Calculated properties

| Compound | Symmetry | Case | Functional | Remark | Formation energy per atom [eV atom⁻¹] | lab value |
|---|---|---|---|---|---|---|
| corundum-type indium oxide | - | - | PBE | - | -1.53 | formation enthalpy = -925.92 kJ/mol (α, 298 K) |
| KAgSiO3 | C2/c | - | PBE+D3(BJ) | doubtful: it includes the strain energy of another functional's geometry | -1.77 | - |
| thortveitite-type manganese pyrophosphate | - | - | r2SCAN | not the ground state; doubtful: it includes the strain energy of another functional's geometry | -2.35 | - |
| Cd2ZnTe3 | Cmc21 | - | PBEsol | - | -0.37 | - |
| niobium diarsenide | C2/m | - | PBEsol | - | -0.59 | - |
| In6WO12 | R-3 | - | PBEsol | doubtful: it includes the strain energy of another functional's geometry | -1.77 | - |
| InGaAl2P3As | Ima2 | - | PBE | - | -0.43 | - |
| Zr3Cu2Pd2Si2 | Amm2 | - | PBEsol | - | -0.78 | - |
| hafnium oxide | P-3m1 | - | r2SCAN | doubtful: it includes the strain energy of another functional's geometry | -3.51 | HfO2 (phase not stated): formation enthalpy = -1113 kJ/mol (298 K) |
| boron nitride | P-6m2 | - | LDA | - | -1.55 | BN (phase not stated): formation enthalpy = -254.4 kJ/mol, or -1.318 eV/atom (298 K) |
| In5As2Sb3 | R3m | - | PBE+D3(BJ) | - | -0.09 | - |
| WMoO6 | Amm2 | 2D sheet, 1 layer | r2SCAN+rVV10 | doubtful: it includes the strain energy of another functional's geometry | -2.12 | - |